Calculated properties

When diffusion of interstitial Re in HfB2 in P6/mmm is calculated with r²SCAN, the magnetic moment of Re at the transition state is 0 μB, the V_rel (saddle point) is 32.3 Å³, the shortest Re–B separation in the transition-state geometry is 1.91 Å and the shortest Re–Hf separation in the transition-state geometry is 2.35 Å. We ran DD-PBE0 on an O vacancy in amorphous In2O3 (in cells of 150 atoms) (mean over sites) (remark: a learned potential made the glass; not checked against measurements; leaves out sites that trap nothing, so probably too deep for the whole film; some of its traps are shallow in r2SCAN, and may ionise in a larger cell) and found that its (0/+2) transition level below the conduction band is -0.73 eV and its E_c − E(+2/0), both charge states taken after any downhill hop is -0.85 eV. We ran HSE06 on missing N atom near the interface of a SiO2 film on GaN(1-100) (1.7 Å into the GaN from interface 1, at a site bonded to 4 Ga) (remark: one site in one model) and found that its M_tot (spin) for charge state 0 is 1 μB, its shortest Ga–Ga internuclear distance across the vacancy with defect charge q = 0 is 2.86 Å and its largest Hirshfeld-projected spin on any one atom, an Ga atom, charge state 0 is 0.24 μB. We ran r2SCAN+rVV10 on a substrate-free cubic CeO2 film (Fm-3m fluorite phase, (111) orientation, 5 cation layers) (with 5 HF taken up on each face per 51 Å² cell) (remark: not checked against measurements) and found that its cation sublattice layer spacing L1–L2 (L1 at the surface, both faces averaged) is 3.129 Å and its cation sublattice layer spacing L2–L3 (L1 at the surface, both faces averaged) is 3.134 Å. We ran RPBE on F-doped Σ11 (113)[1-10] symmetric tilt grain boundary in fcc Al (one solute atom per 0.93 nm²) (remark: only its sign in r2SCAN was checked against measurements) and found that its change in Griffith work of interfacial separation per solute atom (Rice-Wang, negative if embrittling), solute kept at the site where cleavage finds it is -1.06 eV. When a parallel bilayer of H-WTe2 on SnS2 in AbC AbA stacking (sites lettered from the bottom, anions in capitals, strained to a common lattice) is calculated with optB86b-vdW (remark: not checked against measurements; rough, as the gap is nearly or fully closed; sensitive to the choice of valence shells), the interlayer spacing d (between the facing atomic planes) is 3.174 Å. When surface decomposition of CH2CHCHCH* to CHCHCHCH* + H* on the Al termination of Ni2Al3(10-11) is calculated with rev-vdW-DF2 (remark: this method missed its lab check), the reaction barrier measured from the adsorbed reactant is 1.39 eV. When Co on Si's site in 3C-SiC in F-43m (3C polytype, charge 0, spin 1/2, about Cs symmetry, nucleus: C with 3 Si at 1.86 to 1.90 Å and 1 Co at 1.93 Å, 1.93 Å from the atom with the most spin) is calculated with HSE06, the A_iso(¹³C) is -36.8 MHz, the b(¹³C) (where A∥ = a + 2b) is -13.1 MHz, the spin density integrated over the atom's Voronoi cell is -0.140 electrons, the PAW-sphere s spin population of the atom is -0.008 electrons and the l = 1 component of the spin population in the atom's PAW sphere is -0.086 electrons.